BaSrCdSb2 (Cmc2_1, No. 36) was studied in r²SCAN+rVV10, where its lowest zone-center optical phonon frequency equals 51 cm^-1 and its maximum phonon frequency ω_max at Γ (with NAC) equals 165 cm^-1.

Na2SO4 (P-3m1) was studied in r²SCAN+rVV10, where its lowest zone-center optical phonon frequency equals -89 cm^-1 and its maximum phonon frequency ω_max at Γ (with NAC) equals 1306 cm^-1.

Within r²SCAN+rVV10, AuScS2 (R-3m) is found to have a lowest zone-center optical phonon frequency of 75 cm^-1 and a maximum phonon frequency ω_max at Γ (with NAC) of 433 cm^-1.

Within r²SCAN+rVV10, Na3RhF6 (Fm-3m, No. 225) is found to have a lowest zone-center optical phonon frequency of -141 cm^-1 and a maximum phonon frequency ω_max at Γ (with NAC) of 647 cm^-1.